First-principles data

Task: estimate the r²SCAN result for Hg_In (6-fold site) in trigonal Sr2In (space group P31m) (1 in 9).
Answer: a 9.335 Å, cell parameter along the c axis 4.804 Å, average nearest-neighbor distance at the 6-coordinate dopant site 3.312 Å and ΔV_atom/V_atom -0.366 %

Q: What does DD-PBE0 give for triclinic SrHfV2O8 (space group P-1)?
A: The calculated widest gap in the density of states around EF is 5.767 eV and the calculated energy of the lowest unoccupied state relative to the highest occupied state is 5.767 eV.

Q: What does r²SCAN+rVV10 give for the (101) tetragonal Ti5Fe4Ga surface (space group P4/mmm) (11.5 Å film) (remark: doubtful: it includes the strain energy of another functional's geometry)?
A: The surface energy γ is 3.0 J/m2.

Task: estimate the HSE06 result for the (001) monoclinic RbNaMgO2 surface (space group C2/c) (6.9 Å film).
Answer: CBM depth below vacuum 1.6 eV

Q: What does r²SCAN give for V_In^{0} (site 1 of 5) in monoclinic In5GaPSb5 (space group Cm) (36-atom cell)?
A: The average nearest-neighbor outward relaxation at the defect site is -0.365 Å and the displacement d_max of the most displaced host atom is 0.547 Å.

Task: estimate the r²SCAN result for the (100) surface of BaNiAuP (space group P4/nmm) (7.7 Å film).
Answer: mean nearest-neighbor separation 2.571 Å, height difference between the highest and lowest nuclei in the film 6.059 Å and shortest interatomic distance 2.146 Å

Task: estimate the r²SCAN result for In_Tl in cubic TlPdF3 (space group Pm-3m) (1 in 8).
Answer: N(E) within ~0.4 eV of EF 0.277 states/eV per atom

Q: What does PET-OMat-S (machine-learned potential) give for Bi substituting for Nb in Ba2LaNbO6 (space group C2/m) (1 in 4)?
A: The substitution energy is 6.1 eV.

Q: What does HSE06 give for the (001) orthorhombic TlMnCl3 surface (space group Pnma) (14.4 Å film)?
A: The surface energy γ is 0.1 J/m2.

Task: estimate the vdW-DF2 result for S_Se (2-fold site) in a sheet of GaSe2 (1 in 48).
Answer: calculated widest gap in the density of states around EF 0.821 eV and calculated energy of the lowest unoccupied state relative to the highest occupied state 0.821 eV

Q: What does r²SCAN give for V_As^{0} (site 5 of 6) in orthorhombic ordered In0.125Al0.875As (space group Pmm2) (32-atom cell)?
A: The largest on-site spin moment is 0.091 μB.

Q: What does HISS+SOC give for a film, in (001) orientation, of La3Ga2Ge4 (about 8 Å thick (on the ordered crystal's own axes))?
A: The calculated band gap Eg is 0.0 eV.

Q: What does rMS-RPBEl give for Ru_Bi (6-fold site) in triclinic BiO2 (space group P-1) (1 in 12)?
A: The net μ_spin per cell is 3.003 μB and the largest on-site spin moment is 1.863 μB.

Task: estimate the MACE-MPA-0 (machine-learned potential) result for trigonal Pd2Ni2AgIn5 (space group P3m1).
Answer: volume 19 Å³ per atom

Task: estimate the AM05 result for the (110) cubic Sr2OsH6 surface (space group Fm-3m) (5.3 Å film).
Answer: CBM depth below vacuum 0.7 eV

Q: What does HSE06 give for Cd2Mg2SSe3 (space group Cm)?
A: The a is 7.347 Å, the length of lattice vector b is 4.241 Å, the cell parameter along the c axis is 13.73 Å, the density ρ is 4.211 g cm⁻³, the mean nearest-neighbor separation is 2.558 Å and the average nearest-neighbor distance around Cd (CN = 4) is 2.618 Å.

Task: estimate the r²SCAN+rVV10 result for the (101) tetragonal Ti4FeNi surface (space group P4/mmm) (11.3 Å film).
Answer: N(E) within ~0.2 eV of EF 0.953 states/eV per atom

Q: What does r²SCAN+SOC give for Ru_Ga^{0} in cubic VRu2Ga (space group Fm-3m) (32-atom cell, from the pure elements)?
A: The formation energy is 2.8 eV.

Q: What does PET-OMAD-S (machine-learned potential) give for orthorhombic Zr2RuRh (space group Amm2)?
A: The bulk modulus B is 170 GPa.

Task: estimate the LDA result for Ge substituting for Sb in SbAt3 (space group R-3) (25% Ge).
Answer: calculated widest gap in the density of states around EF 1.366 eV and calculated energy of the lowest unoccupied state relative to the highest occupied state 0.000 eV

Q: What does LDA give for the (10-10) hexagonal Mg3Y3AgZn2 surface (space group P-62m) (12.9 Å film) (remark: doubtful: it includes the strain energy of another functional's geometry)?
A: The surface energy γ is 1.6 J/m2.

Task: estimate the MACE-MPA-0 (machine-learned potential) result for YScCS (space group R3m).
Answer: second-order elastic constant C44 93.01 GPa, ν (Hill average) 0.215, vL (polycrystal) 7.143 km s⁻¹, polycrystalline transverse sound velocity 4.302 km s⁻¹ and elastic Debye temperature θD 549.7 K

Task: estimate the BEEF-vdW result for tetragonal La3PdIn11 (space group P4/mmm).
Answer: N(E) within ~0.4 eV of EF 0.517 states/eV per atom

Task: estimate the GGA-PBEsol result for Zr substituting for Ti in NiAs-type TiSe (space group P63/mmc) (1 in 18).
Answer: N(E) within ~0.4 eV of EF 0.602 states/eV per atom